First-principles data

HSE06 run on near-interface Si dangling-bond defect (three Si–Si back bonds) in the nitrided SiO2/Si(001) stack, z = 1.4 Å into Si, with z = 0 at interface 1 (remark: one site in one model; one charge is only metastable; this method failed its lab check) finished: defect level (+1/0) above E_V of silicon = -0.08 eV
TASK run on a Si vacancy near the interface of HfO2 on Si(001), 0.3 Å into the Si from interface 1, the upper (001) face of Si against HfO2, at a site bonded to 2 O + 2 Si (remark: one site in one model; includes a wider rearrangement of the stack; not converged with the cell's size; the same calculation in HSE06 missed its lab check) finished: defect level (0/-2) above E_V of silicon = 0.85 eV
r2SCAN run on Si4O5N2/Si(001), Si dangling bond (backed by three Si, a centre of the Pb family) with added S near the interface, z = 0.9 Å into Si, with z = 0 at interface 1 (remark: one site in one model; one charge is only metastable; a lower structure may be missing; the passivant also bonds to other atoms; a nearby site is lower; a lower state of another sort isn't counted; includes a wider rearrangement of the stack; the same calculation in HSE06 missed its lab check) finished: defect level (+1/0) above E_V of silicon = 1.26 eV
HSE06 run on interstitial H near the interface of Hf0.5Zr0.5O2/SiO2 on Si(001), 1.0 Å into the Si from interface 1, the upper (001) face of Si against SiO2, bonded to 2 Si at charge +1, bonded to 1 Si at charge -1 (remark: one site in one model; a metastable level; a lower state of another sort isn't counted; this method missed its lab check) finished: defect level (+1/0) above E_V of silicon = 1.09 eV, separation of the Si conduction-band bottom from the +1/0 charge-state transition level, E_CBM − ε = 0.03 eV, ε(+1/0) − E_VBM, a-SiO2 = 5.06 eV, thermodynamic transition level (+1/0), energy below the conduction band minimum of amorphous SiO2 = 2.41 eV, ε(+1/0) − E_VBM, a-Hf0.5Zr0.5O2 = 4.20 eV, thermodynamic transition level (+1/0), energy below the conduction band minimum of amorphous Hf0.5Zr0.5O2 = 1.11 eV
HSE06 run on nitrogen vacancy near the Si3N4/Si(001) interface, 3-coordinated site (all Si) in amorphous Si3N4, 1.6 Å away from interface 2 (remark: one site in one model; one charge is only metastable; the glass itself may hold the carrier; this method missed its lab check) finished: defect level (+1/0) above E_V of silicon = 2.11 eV, separation of the Si conduction-band bottom from the +1/0 charge-state transition level, E_CBM − ε = -0.98 eV, ε(+1/0) − E_VBM, a-Si3N4 = 3.57 eV, thermodynamic transition level (+1/0), energy below the conduction band minimum of amorphous Si3N4 = 0.87 eV, defect level (+1/-1) above E_V of silicon = 1.97 eV, separation of the Si conduction-band bottom from the +1/-1 charge-state transition level, E_CBM − ε = -0.84 eV
HSE06 run on oxygen vacancy near the Si2N2O/Si(001) interface, 2-coordinated site (all Si) in amorphous Si2N2O, 2.8 Å away from interface 2 (remark: one site in one model; a metastable level; this method missed its lab check) finished: defect level (+2/+1) above E_V of silicon = 0.70 eV, separation of the Si conduction-band bottom from the +2/+1 charge-state transition level, E_CBM − ε = 0.43 eV, ε(+2/+1) − E_VBM, a-Si2N2O = 2.38 eV, thermodynamic transition level (+2/+1), energy below the conduction band minimum of amorphous Si2N2O = 2.63 eV
HSE06 run on interstitial H near the interface of HfO2/SiO2 on Si(001), Δz = 0.2 Å into Si from interface 1 (top (001) face, Si against SiO2), 2 Si bonded in the +1 state, 1 Si in the -1 state (remark: one site in one model; this method missed its lab check) finished: defect level (0/-1) above E_V of silicon = 0.93 eV, separation of the Si conduction-band bottom from the 0/-1 charge-state transition level, E_CBM − ε = 0.20 eV, ε(0/-1) − E_VBM, a-SiO2 = 4.88 eV, thermodynamic transition level (0/-1), energy below the conduction band minimum of amorphous SiO2 = 2.59 eV, ε(0/-1) − E_VBM, a-HfO2 = 4.13 eV, thermodynamic transition level (0/-1), energy below the conduction band minimum of amorphous HfO2 = 1.43 eV
TASK run on O vacancy with added 2 H near the interface of Al2O3 on Si(001), 0.2 Å into the amorphous Al2O3 from interface 1, the upper (001) face of Si against Al2O3 (remark: one site in one model; one charge is only metastable; the passivant doesn't stay bonded at the defect; includes a wider rearrangement of the stack; its depth differs with its charge; the same calculation in HSE06 missed its lab check) finished: defect level (+2/0) above E_V of silicon = -0.43 eV
HSE06 run on near-interface Si vacancy in a pseudomorphic Si0.75Ge0.25/Si(001) heterostructure, d = 3.4 Å from interface 1 into Si0.75Ge0.25, NN: 4 Si (remark: one site in one model; a metastable level; a nearby site is lower; a lower state of another sort isn't counted; this method missed its lab check) finished: defect level (-1/-2) above E_V of silicon = 0.42 eV, separation of the Si conduction-band bottom from the -1/-2 charge-state transition level, E_CBM − ε = 0.71 eV